| formula | space group | system | method | minimum In–In separation [angstrom] |
|---|---|---|---|---|
| InSi₉C₁₀ | No. 6 | closely spaced impurity pair | DFT (PBE) | 3.119 |
| Mg₁₆In₂Al₃Sn₃ | No. 1 | pair arrangement: intermediate | DFT (PBE) | 4.303 |